r2SCAN predicts that Ca2Sn3O8 (space group C2/m) has a mass per unit volume of 5.20 g/cm³, a decomposition energy (negative if stable) of 17 meV per atom and a cohesive energy (E_coh) of 5.16 eV per atom.

r2SCAN predicts that Na4MgAlAs3 (space group P2_1/c) has a mass per unit volume of 3.13 g/cm³, a decomposition energy (negative if stable) of 0 meV per atom and a cohesive energy (E_coh) of 2.73 eV per atom.

r2SCAN+rVV10 gives CdTe2 (space group Cc) a mass per unit volume of 5.84 g/cm³ and a cohesive energy (E_coh) of 2.38 eV per atom.

r2SCAN+rVV10 predicts that potassium pentaselenide (space group P2_12_12_1) has a mass per unit volume of 3.87 g/cm³, a decomposition energy (negative if stable) of 8 meV per atom and a cohesive energy (E_coh) of 2.88 eV per atom.

r2SCAN gives YPd5Zn2 (space group I4/mmm) a mass per unit volume of 9.96 g/cm³, a decomposition energy (negative if stable) of 8 meV per atom, a cohesive energy (E_coh) of 4.17 eV per atom and a DOS at the Fermi level of 0.31 per eV per atom.

r2SCAN predicts that Ba7Hf(BO3)6 (space group R-3) has a mass per unit volume of 5.14 g/cm³, a decomposition energy (negative if stable) of -16 meV per atom and a cohesive energy (E_coh) of 6.50 eV per atom.

r2SCAN+rVV10 gives tin dioxide (space group P4_2/mcm) a mass per unit volume of 5.20 g/cm³, a decomposition energy (negative if stable) of 754 meV per atom and a cohesive energy (E_coh) of 4.25 eV per atom. As measured, SnO2 (P42/mnm) has a density of 7 g/cm³ (288 to 298 K). As measured, SnO2 (tetragonal, P42/mnm) has a cohesive energy of 1370 kJ/mol, or 4.733 eV per atom (atomization energy at 0 K).

r2SCAN gives ZnGa2GeN4 (space group I-42m) a mass per unit volume of 6.10 g/cm³, a decomposition energy (negative if stable) of 6 meV per atom and a cohesive energy (E_coh) of 4.26 eV per atom.